TiTaTe4 [P63/mmc] by r2SCAN+rVV10 -> maximum atomic magnetic moment μ_max 0.41 μ_B, Js 0.05 T, abs(P(EF)) 14 %, E(lowest non-FM order) − E(FM) 1 meV per magnetic atom
KNiSnO4 [P2/c] by r²SCAN -> maximum atomic magnetic moment μ_max 0.84 μ_B, Js 0.00 T, E(lowest non-FM order) − E(FM) -1.7 meV per magnetic atom
Cl4 Mg1 Mn1 [Fdd2] by r2SCAN+U+rVV10 -> maximum atomic magnetic moment μ_max 4.48 μ_B, Js 0.00 T, E(lowest non-FM order) − E(FM) -17 meV per magnetic atom
TaVBe4 [P-6m2] by r²SCAN -> maximum atomic magnetic moment μ_max 1.07 μ_B, Js 0.00 T, abs(P(EF)) 0.0 %, E(lowest non-FM order) − E(FM) -2 meV per magnetic atom
Fe1 Li2 O4 Si1 [Pmn21] by r²SCAN -> maximum atomic magnetic moment μ_max 3.26 μ_B, Js 0.00 T, E(lowest non-FM order) − E(FM) -7 meV per magnetic atom
Al1 As2 Fe1 O8 [Pmmm] by r2SCAN+U -> maximum atomic magnetic moment μ_max 3.95 μ_B, Js 0.00 T, E(lowest non-FM order) − E(FM) -17 meV per magnetic atom
Ra4CrO5 [Cmcm] by r2SCAN+U+rVV10 -> maximum atomic magnetic moment μ_max 2.86 μ_B, Js 0.00 T, E(lowest non-FM order) − E(FM) -108 meV per magnetic atom
Ba1 O6 Pb1 V2 [I4mm] by r2SCAN+U -> maximum atomic magnetic moment μ_max 0.71 μ_B, Js 0.00 T, E(lowest non-FM order) − E(FM) -25 meV per magnetic atom
Co9 O1 [P-3m1] by GGA-PBE -> maximum atomic magnetic moment μ_max 1.78 μ_B, Js 1.39 T, abs(P(EF)) 58 %, E(lowest non-FM order) − E(FM) 15 meV per magnetic atom
Fe1 Mn3 Sb3 Sn1 [C2/c] by r²SCAN -> maximum atomic magnetic moment μ_max 3.84 μ_B, Js 0.94 T, abs(P(EF)) 9 %, E(lowest non-FM order) − E(FM) 44 meV per magnetic atom
Ba1 Co1 Fe7 La1 [P-3m1] by r²SCAN (remark: the magnetic order is undecided) -> maximum atomic magnetic moment μ_max 2.85 μ_B, Js 1.19 T, abs(P(EF)) 49 %, E(lowest non-FM order) − E(FM) 1 meV per magnetic atom
F6 Mo1 Rb2 [I4/mmm] by GGA-PBE -> maximum atomic magnetic moment μ_max 1.04 μ_B, Js 0.00 T, E(lowest non-FM order) − E(FM) -1 meV per magnetic atom
β-Cr2P2O7 by r²SCAN -> maximum atomic magnetic moment μ_max 3.09 μ_B, Js 0.00 T, E(lowest non-FM order) − E(FM) -10 meV per magnetic atom
Be2 Mo1 N3 [P63/mmc] by r²SCAN (remark: the magnetic order is undecided) -> maximum atomic magnetic moment μ_max 0.26 μ_B, Js 0.13 T, abs(P(EF)) 68 %, E(lowest non-FM order) − E(FM) 2 meV per magnetic atom
Al2 C2 Gd3 N2 [R-3m] by r²SCAN -> maximum atomic magnetic moment μ_max 6.95 μ_B, Js 0.65 T, abs(P(EF)) 8 %, E(lowest non-FM order) − E(FM) -2 meV per magnetic atom
Co1 K2 O6 Se2 [R-3m] by r2SCAN+U -> maximum atomic magnetic moment μ_max 2.65 μ_B, Js 0.00 T, E(lowest non-FM order) − E(FM) -5 meV per magnetic atom